Calculated properties

Crystal; Symmetry; Functional; Result
Co2 Ru1 Y6; Immm, no. 71; r2SCAN; "nearest-neighbour Co–Co distance 2.12 angstrom; Y–Co nearest-neighbor distance 2.73 angstrom; Y–Ru nearest-neighbor distance 2.81 angstrom"
Ir1 Pt2 V3; P4/mmm, no. 123; r2SCAN; computed band gap in the presence of spin-orbit coupling 0.00 eV
CrF3·3H2O; R3m; r²SCAN+U+rVV10; "Cr 3d electron count per atom (filled states) 3.9; VBM-referenced center of mass of the occupied Cr 3d partial DOS -2.06 eV; O 2p electron count per atom (filled states) 5.0; VBM-referenced center of mass of the occupied O 2p partial DOS -4.55 eV; H 1s electron count per atom (filled states) 0.3; VBM-referenced center of mass of the occupied H 1s partial DOS -7.61 eV"
Eu1 Ge2 N4 Sr1; I-4, no. 82; r2SCAN; effective mass of electrons 0.31 m_0
Sb1 Ta1 V2; P42/mmc, no. 131; r2SCAN; "400–700 nm absorption cross section per volume of a sphere in water in the small-particle limit 11 μm²/μm³; 700–1350 nm absorption cross section per volume of a sphere in water in the small-particle limit 3.5 μm²/μm³"
C8H11NO7; P-1; r²SCAN+rVV10; "average QTAIM atomic volume of C 7.8 Å^3; average QTAIM atomic volume of H 2.7 Å^3; average QTAIM atomic volume of O 16.3 Å^3; average QTAIM atomic volume of N 15.0 Å^3"
In1 Ni2 Y2; P4/mbm, no. 127; r2SCAN; "shear modulus G 38.4 GPa; Young's modulus 101 GPa; Poisson's ratio σ 0.31; mass density 6.85 g/cm^3; incompressibility K 87.3 GPa; universal elastic anisotropy (AU) 0.47"
Cu1 F7 Na2 Sc1; Pnma, no. 62; r2SCAN; "effective electron mass in the a direction 22 m_0; me* along c 35 m_0"